Calculated properties

A Ga atom (bonded to 4 O; 3.02 Å from the defect) at interstitial H (charge +1; as a hydroxyl; nearest metals Ga at 2.3 Å, Zn at 2.4 Å, Zn at 2.4 Å, Ga at 2.7 Å and Ga at 3.0 Å) in amorphous phase of In-Ga-Zn-O with 1:4:1 cation stoichiometry was studied in DFT-r2SCAN (remark: not checked against measurements; a learned potential made the glass; without the cell's charged background, about 0.2 eV higher per unit of positive charge; with the core hole its sign may differ), where its ΔEB(Ga 1s, initial state) with respect to the pristine-film Ga average equals 0.12 eV and its ΔEB(Ga 1s, initial state) with respect to the same site in the defect-free cell equals -0.21 eV.

Within r2SCAN+rVV10, the etch step (*NH)2(*O)SiF + H2O(g) → (*NH)2SiF(OH) + *OH (H2O breaking the Si-O back bond) on a-Si2N2O with coverages of 1.7 nm⁻² for NH2, 3.4 nm⁻² for OH and 3.4 nm⁻² for NH (at the Si that starts bonded to F at 1.59, O at 1.64, N at 1.69 and N at 1.71 Å, whose 1.64 Å bond breaks, 1.18 nm² cell) (remark: one patch of a glass that a learned potential made; one site of one small amorphous model; the surface is metastable, as it has a lower form) is found to have a ZPE correction to the activation energy from the adsorbed state of -0.13 eV, a zero-point correction to the barrier measured from the separated reactants of -0.01 eV and a zero-point contribution to the adsorption energy of the reactant of 0.12 eV.

Within DFT-r2SCAN, a Ga atom (with a share of the trapped electrons; neighbours O at 1.88, 1.91 and 1.93 Å; nearest metal In at 2.96 Å; 1.59 Å from the defect) at an O vacancy (charge 0; the missing O was bonded to 3 In and 1 Ga; nearest metals Ga at 1.6 Å, In at 2.0 Å, In at 2.6 Å, In at 2.6 Å and In at 3.6 Å) in amorphous In-Ga-Zn oxide (In:Ga:Zn = 3:2:1) (remark: such values missed their lab check; a learned potential made the glass; the sign means little, as η is near 1) is found to have a C_Q(⁷¹Ga) of 16.2 MHz and an electric field gradient asymmetry parameter of 0.97.

RuCp2 adsorbed on AlN(0001), with three F for every four top Al atoms (coverage 1.00 per nm², intact) was studied in ωB97M-V//r2SCAN+rVV10 (remark: not checked against measurements; the slab has an unscreened polarization field; a bond of the surface opens), where its electronic adsorption energy ΔE_ads, exothermic negative equals -1.80 eV.

Within LAK on r2SCAN geometries, a Ga atom (neighbours O at 1.84, 1.85, 1.88 and 1.89 Å; nearest metal In at 3.18 Å; 4.6 Å from the defect) at an O vacancy with one H 2.1 Å away (charge 0; as H on metal; the missing O was bonded to 3 Ga; the metals nearest to the vacant site are Ga at 1.7 Å, Ga at 2.2 Å, Ga at 2.4 Å, Ga at 3.2 Å and Ga at 3.4 Å) in amorphous indium-gallium oxide (1:5 In:Ga) (remark: a learned potential made the glass; this form is never the stable one in HSE06) is found to have a s contribution to the local spin moment in the PAW sphere of 0.002 electrons, a p-orbital spin population in the atom's PAW sphere of 0.002 electrons and a d-orbital spin population in the atom's PAW sphere of 0.001 electrons.

cleavage of SiH3CH3* into SiH2CH3* + H* on a CoSi2(111) slab terminated by Si and pre-covered by 1.8 PF3 per nm² (1.12 nm² cell) was studied in harmonic transition-state theory on r2SCAN+rVV10//rev-vdW-DF2 (remark: the same calculation in rev-vdW-DF2 missed its lab check on clean surfaces' barriers), where its log10(k1/s⁻¹), forward step, T = 200 °C equals 8.6, its log10(k1/s⁻¹), forward step, T = 300 °C equals 9.1, its log10(k1/s⁻¹), forward step, T = 400 °C equals 9.5 and its 300 °C reverse rate constant per site at unit coverages, log10(k/s⁻¹) equals -0.2.

Within r2SCAN on HSE06 geometries, an O-site vacancy neighboring a La-on-Hf substitution (VO–LaHf) in hafnon (HfO4Si) (charge 0, spin 1/2, about Cs symmetry, nucleus: La with 7 O at 2.30 to 2.46 Å, part of the defect, 3.57 Å from the atom with the most spin) (remark: this charge is never the stable one; the isotropic part lacks core polarization) is found to have an isotropic part of the ¹³⁹La hyperfine tensor of 133 MHz and a lanthanum-139 axial hyperfine parameter b (with A∥ = a + 2b) of 31.0 MHz.

Within r2SCAN on HSE06 geometries, a Rh-on-Al substitution (RhAl) in alpha-Al2O3 in R-3c (charge -1, spin 1/2, about C1 symmetry, nucleus: O with 3 Al at 1.78 to 1.93 Å and 1 Rh at 2.21 Å, 2.21 Å from the atom with the most spin) is found to have a ¹⁷O quadrupole coupling constant of 2.21 MHz and a Voronoi spin population of the atom of 0.100 electrons.

Within PBE0-D3(BJ)/SMD//B3LYP-D4, H2SO4-mediated Si–N bond cleavage in the Si(OH)3-NH2 cluster model of SiN_x in water (3 further explicit waters, etchant at 1 mol/L, its parts already together, associative path) (remark: this method missed its lab check) is found to have a Gibbs free energy of association of the separated reactants into the reactant complex at 25 °C of -28.7 kJ mol⁻¹.

Within PBEsol ΔSCF on r2SCAN+rVV10 geometries, an F atom (in C4F3; bonded to C; F-C 1.36 Å; one of 2 alike) of reacted hexafluorobutadiene (split into 3 × F (on La) and C4F3 (on La and O)) on clean hexagonal La2O3(0001) (coverage 0.83 per nm²) (remark: not checked against measurements; other products may be lower; a little less sure, as it converged slowly) is found to have a core-level F 1s binding-energy shift (relative to F bonded to C in gaseous C4F6, a weighted mean over 6 such atoms) of -2.82 eV.

the Si(CH3)3-NHSiH3 + OH⁻ + N(CH3)4⁺ reaction (aqueous, Si-N cleavage, SiCN cluster model) (3 further explicit waters, etchant at 1 mol/L, its parts already together, associative path) was studied in B3LYP-D4/C-PCM (remark: this method missed its lab check; ωB97M-V's Si-N barriers are far below those from measured etch rates), where its free-energy increase ΔG at 25 °C between the two states identified by ωB97M-V as setting the barrier equals 110.9 kJ mol⁻¹.

Within DFT-HSE06, an added Ge atom (bonded to 3 N at 1.99 to 2.08 Å; 0.4 Å into the GaN from the interface at the Ga face (0001) of GaN) at a Ga dangling bond (backed by three N) with Ge in place of the Ga (charge 0; 0.4 Å into the GaN from the interface at the Ga face (0001) of GaN) in a stack of SiO2 on the polar planes of GaN (remark: one small model of the interface) is found to have a ground-state IAO charge of Ge of 0.68 e.

Within ωB97X-D3(BJ), the transition state of the gas-phase oxygen transfer Ir(Me-amd)(CO) + N2O → IrO(Me-amd)(CO) + N2 (singlet path; Me-amd: N,N'-dimethylacetamidinate) is found to have a N···O separation in the bond undergoing cleavage of 1.67 Å, a Mayer bond order (MBO) of the N–O bond being broken of 0.47, a r(Ir–O) for the bond being formed of 2.01 Å and a Mayer bond order of the developing iridium–oxygen bond of 0.96.

the reaction NiCl2* → NiCl* + Cl* on Al-terminated NiAl(100) was studied in rev-vdW-DF2 (remark: this method missed its lab check; it probably has a faster way to split), where its activation barrier relative to the adsorbed reactant equals 0.16 eV and its transition-state energy relative to the gas-phase reactant equals -5.37 eV.

The band of the Al-O stretch of OH bonded to Al and In (one mode per cell) at the reacting site before the step O-H* + O-AlCl2* → (O)2AlCl* + HCl (earlier: AlCl3 monomer binds at O-H and loses Cl as HCl) on amorphous InGaZnO4 with 6.9 OH/nm² (1.2 nm² cell) was studied in DFT-PBEsol (remark: one small patch, and a learned potential made the glass; other bonds also changed, which the equation doesn't show), where its average length of the stretching bonds equals 1.790 Å.

An O atom (bonded to 1 In and 3 Zn; 3.07 Å from the defect) (the higher in coupling of 2 such) at an O vacancy (charge 0; the missing O was bonded to 4 Zn; nearest metals Zn at 1.5 Å, Zn at 1.6 Å, Zn at 1.7 Å, Zn at 2.9 Å and Zn at 3.2 Å) in amorphous phase of In-Ga-Zn-O with 5:1:6 cation stoichiometry was studied in HSE06 on r2SCAN geometries (remark: such values missed their lab check; a learned potential made the glass), where its electric quadrupole coupling constant C_Q of the O-17 nucleus equals 1.71 MHz.

An unsupported (110) film with a thickness of 2.94 nm, made of MoSi2 in I4/mmm (13 atomic layers, with 5.6 O atoms/nm² adsorbed in an ordered layer on the top face, 300 K, current along [1-1-1]) was studied in DFT-r2SCAN (remark: not checked against measurements), where its G_ball/W (ΔEF = -0.2 eV) equals 5.56 G₀/nm, its G_ball/W (ΔEF = -0.1 eV) equals 5.70 G₀/nm, its G_ball/W (ΔEF = +0.1 eV) equals 8.71 G₀/nm and its G_ball/W (ΔEF = +0.2 eV) equals 8.79 G₀/nm.

the TiN/Al0.67Sc0.33N/TiN stack in short circuit ((0001)-oriented wurtzite film, Ti-terminated (111) electrodes) (8 cation planes thick, ordered alloy with zigzag chains of the rarer cation, rock-salt TiN strained to fit the film, abrupt single-domain model, with W in place of the metal of the electrode's first plane at its top interface, polarized toward the top interface, planes counted from the interface that the polarization points away from) was studied in r2SCAN+rVV10 (remark: not checked against measurements; the electrode is strained by up to 5.6%; an electrode reconstructed), where its mean net Bader charge on the cations of cation layer 1 equals 2.14 e, its mean net Bader charge on the cations of cation layer 2 equals 2.23 e, its mean net Bader charge on the cations of cation layer 3 equals 2.23 e, its mean net Bader charge on the cations of cation layer 4 equals 2.23 e, its mean net Bader charge on the cations of cation layer 5 equals 2.23 e and its mean net Bader charge on the cations of cation layer 6 equals 2.23 e.

Within r2SCAN molecular dynamics, the recoil ejection of Hf from the surface of fluorinated monoclinic HfO2(001) surface with 7.6 bridging fluorine atoms per square nanometre (kick 50° from the outward normal at a random open azimuth to the Hf atom, which has 4 Hf-O and 2 Hf-F bonds to the surface and lies 1.13 Å below the highest atom, 1.06 nm² cell at 0 K, one trajectory after a recoil of 36.23 eV, the departing fragment being the kicked atoms with any ligands that hung on them, less any that have broken away) (remark: may be off, as the trajectory didn't conserve energy well) is found to have a sphere-projected magnetic moment of the leaving fragment at 117.59 fs of 0.00 μB, a sphere-projected magnetic moment of the leaving fragment at 152.63 fs of 0.00 μB and a sphere-projected magnetic moment of the leaving fragment at 193.41 fs of 0.00 μB.

HCO adsorbed on Ru(10-15) precovered with 1.2 dmpd per nm² (1.69 nm² cell, dmpd: 2,4-dimethylpentadienyl) was studied in optB88-vdW//rev-vdW-DF2 (remark: the same calculation in rev-vdW-DF2 missed its lab check on clean surfaces), where its formation energy E_f with respect to gaseous CH4, H2O and H2 equals 0.67 eV.

a shorted metal-ferroelectric-metal structure of Pca2_1 Hf0.5Zr0.5O2(001) with Ti-terminated TiN(111) as top and bottom electrodes (8 cation planes thick, ordered alloy, rock-salt TiN strained to fit the film, abrupt single-domain model, polarization counted from cubic fluorite, with Hf in place of all the outermost cations at its top interface, polarized toward the top interface) was studied in TASK on r2SCAN+rVV10 geometries (remark: not checked against measurements; the reference film became distorted at an interface), where its shift in the top-electrode electron injection barrier, referenced to the stoichiometric interface equals 0.69 eV.

Within r2SCAN+rVV10, Ho-doped polar orthorhombic ZrO2 (Pca2₁) with Ho on 12.5% of cation sites and charge-compensating vacancies on 3.12% of O sites (stress-free, one quasi-random Zr28Ho4O62 cell, single domain, axis 1 the long one and 3 along the polarization as counted from fluorite) (remark: not checked against measurements; a more distorted form of the stress-free polar phase is lower) is found to have a piezo coefficient d33 of -2.1 pm/V, a piezo coefficient d31 of 1.1 pm/V, a piezo coefficient d32 of -3.3 pm/V, a piezo coefficient d15 of 0.4 pm/V, a piezo coefficient d24 of 11.1 pm/V and an effective piezoelectric coefficient d33,f of a clamped film along c of -2.86 pm/V.

Within DFT-r2SCAN, F-43m InP containing 6.1×10²⁰ cm⁻³ of Y_In defects (3.12% of In sites) (periodic array of neutral dopants, at the undoped r2SCAN+rVV10 lattice, no spin-orbit coupling) (remark: not checked against measurements) is found to have an impurity scattering potential for electrons (rms matrix element times cell volume) at q = 0.93 Å⁻¹ and 0.90 eV from the conduction band edge of 86 eV Å³.

CH3O(ads) → CH3(ads) + O(ads) on Al-terminated Ni2Al3(10-11) was studied in optB88-vdW//rev-vdW-DF2 (remark: not checked against measurements), where its ΔE_rxn (species adsorbed separately) equals -1.63 eV.

NH3-assisted hydrolysis of the Si–O bond at Si(OH)2-O in ring Si(OH)2O(SiH2O)2, a cluster model of strained SiO2, in aqueous solution (3 further explicit waters, etchant at 1 mol/L, associative path) was studied in ωB97M-V/C-PCM//B3LYP-D4 (remark: this method missed its lab check), where its ΔG‡(25 °C, largest rise from reactants or any earlier minimum) equals 56.4 kJ mol⁻¹ and its lg(k/s⁻¹) per bond from Eyring theory at 25 °C and c(etchant) = 1 mol/L equals 2.9.

the Σ3 (22-1)/(001)[1-10] asymmetric tilt grain boundary in fcc Cu (pulled along its normal at 0 K with the lateral lattice held, 42-site bicrystal 2.5 Å across at its narrowest with boundaries 13 Å apart, 450 eV cutoff) was studied in DFT-r2SCAN, where its average transverse stress at the maximum normal stress, tensile positive equals 14.7 GPa and its shear stress on the boundary plane at the peak normal stress equals 1.1 GPa.

Within ωB97M-V//ωB97X-D3(BJ), the gas-phase oxidative addition Mo(EtCp)2 + HCl → MoH(EtCp)2Cl is found to have a triplet-path quantum tunneling correction factor (Eckart method, highest TS, T = 100 °C) of 1.2, a triplet-path quantum tunneling correction factor (Eckart method, highest TS, T = 200 °C) of 1.1, a triplet-path quantum tunneling correction factor (Eckart method, highest TS, T = 300 °C) of 1.1 and a triplet-path quantum tunneling correction factor (Eckart method, highest TS, T = 400 °C) of 1.1.

Within r2SCAN+rVV10, an anatase cell of 8 TiO2 units with 2 La and 1 W occupying Ti positions (lowest arrangement found, stress-free, space group P1) (remark: not checked against measurements; the anatase cell is probably only metastable; the anatase cell is partly reconstructed; another form of the cell is lower in this method) is found to have a CN_eff(Ti) of 4.6.

an adlayer of atomic N on Al/Cu-terminated η2-CuAl(001) (axes b < c < a) (1.23 nm² cell) was studied in rev-vdW-DF2 (remark: the surface itself rearranges; may be far too high, as forms that rebuild the surface were set aside), where its work function at a coverage of 8.1 per nm² equals 4.29 eV and its mean Bader charge per adsorbate at 8.1 per nm² equals -2.03 e.

Within CCSD(T)//ωB97X-D3(BJ), the gas-phase dissociative ionization e⁻ + AlBr3(PMe3) → AlBr3 + PMe3⁺ + 2 e⁻ (remark: not checked against measurements) is found to have a thermodynamic energy threshold E_thr at 0 K of 9.43 eV.

Within DFT-r2SCAN, an Ga2Al-coordinated O replacing an N dangling-bond atom near the Si3N4/Al0.25Ga0.75N interface on the polar faces of Al0.25Ga0.75N (1.1 Å into the Al0.25Ga0.75N from interface 2, the N face, (000-1), of Al0.25Ga0.75N against Si3N4) (remark: one site in one model; shallow levels aren't counted) is found to have a charge state stable throughout the band gap of Al0.25Ga0.75N of 0.00 e.

Within RPBE//rev-vdW-DF2, Ir(hfac)(CO)2 adsorbed on Ir(211) precovered with 5.5 CH3 per nm² (1.82 nm² cell, hfac: hexafluoroacetylacetonate) (remark: the same calculation in rev-vdW-DF2 missed its lab check on clean surfaces) is found to have an adsorbate binding energy (negative = attractive) of 0.94 eV.